Calculated properties

Formula, Case, Functional, Remark, Result
Si(100)-2×1 with the dangling bond of every dimer atom saturated by one Br, "etch step (*Si)SiBr3 + HF(g) → *SiH + SiBr3F(g) (HF breaking the last Si-Si back bond; once the site has reacted with 2 Br2), computational cell spanning 1.18 nm² in the surface plane", r2SCAN+rVV10, "includes the strain of a crowded layer; its k-points omit Γ, so the gap may be too wide", slab HOMO energy vs. vacuum before the reaction step -6.15 eV; lowest unoccupied level of the slab relative to the vacuum level before reaction -4.56 eV
H-Ge(110) surface with each top Ge atom singly terminated, "etch step Br2(g) → Br (on a further Ge) + Br (on the site's own Ge), with the surface's Ge-Ge and Ge-Ge parted, and Ge-H formed (the first reaction of Br2 near the Ge-Ge chain bond of (*Ge)(*GeH)2GeH), computational cell spanning 1.36 nm² in the surface plane", r2SCAN+rVV10, "its k-points omit Γ, so the gap may be too wide", slab HOMO energy vs. vacuum before the reaction step -4.97 eV; lowest unoccupied level of the slab relative to the vacuum level before reaction -2.84 eV
hydroxylated m-ZrO2(-111) (4.5 bridging OH nm⁻²), simulation cell with a 1.33 nm² cross-section parallel to the surface, HSE06//r2SCAN+rVV10, -, vacuum-referenced valence-band maximum (VBM) of the slab -7.20 eV; conduction band edge position of the slab vs. vacuum -1.72 eV
a-Si3N4 surface model with 4.3 NH2 sites and 4.3 NH sites per nm², "etch step (*N)2Si(OH)2 + H2O(g) + H2O(g) → (*N)Si(OH)3 + *NH + H2O(g) (H2O breaking the Si-N back bond, with a second H2O as the proton's relay; once the site has reacted with 1 H2O), fourfold-coordinated Si, initially 1.63/1.66 Å from its O neighbors and 1.75/1.79 Å from its N neighbors, 1.75 Å bond dissociates, 1.16 nm² simulation cell", r2SCAN+rVV10, "one patch of a glass that a learned potential made; one site of one small amorphous model; the surface is metastable, as it has a lower form", slab HOMO energy vs. vacuum before the reaction step -4.94 eV; lowest unoccupied level of the slab relative to the vacuum level before reaction -1.01 eV
α-cristobalite SiO2(101) with 4.9 NH2 per nm², "etch step (*O)2Si(OH)2 + H2O(g) → (*O)Si(OH)3 + *OH (H2O breaking the Si-O back bond; once the site has reacted with 1 H2O), 1.63 nm² cell", r2SCAN+rVV10, "the surface is metastable, as it has a lower form", slab HOMO energy vs. vacuum before the reaction step -6.29 eV; lowest unoccupied level of the slab relative to the vacuum level before reaction -0.76 eV; change in surface-normal dipole per cell at the TS vs. the pre-reaction surface (outward positive) -0.01 e Å
"AlN(0001) with OH and H2O coadsorbed on first-layer Al at fractional coverages of 0.75 and 0.25, respectively", "etch step *Al + *OH + HI(g) → *Al-I + H2O(g) (HI turning OH into H2O), computational cell spanning 1.00 nm² in the surface plane", r2SCAN+rVV10, "one edge is a state of the slab's back; the polar slab has an unscreened field; the surface is metastable, as it has a lower form", slab HOMO energy vs. vacuum before the reaction step -6.93 eV; lowest unoccupied level of the slab relative to the vacuum level before reaction -3.46 eV
clean Si0.5Ge0.5(100)-p(2×2) with buckled dimers, "etch step (*Ge)2(*SiCl)GeCl → the surface without it + GeCl2(g) (GeCl2 leaving, with its neighbour's Cl; once the site has reacted with 1 Cl2), computational cell spanning 1.22 nm² in the surface plane", r2SCAN+rVV10, "for the first to leave a perfect terrace; its k-points omit Γ, so the gap may be too wide; one random arrangement of the alloy", "highest occupied eigenvalue of the reacted slab, referenced to the vacuum level, with no gas-phase products present -5.02 eV; E_LUMO of the reacted slab (E_vac = 0, any gas product removed) -4.60 eV"
clean GaAs(110) surface, "etch step (*As)2(*AsH)GaBr → the surface without it + GaBr(g) (GaBr leaving; once the site has reacted with 1 HBr), computational cell spanning 1.35 nm² in the surface plane", r2SCAN+rVV10, "its k-points omit Γ, so the gap may be too wide", "slab HOMO energy vs. vacuum before the reaction step -5.76 eV; lowest unoccupied level of the slab relative to the vacuum level before reaction -4.07 eV; highest occupied eigenvalue of the reacted slab, referenced to the vacuum level, with no gas-phase products present -5.48 eV; E_LUMO of the reacted slab (E_vac = 0, any gas product removed) -4.13 eV"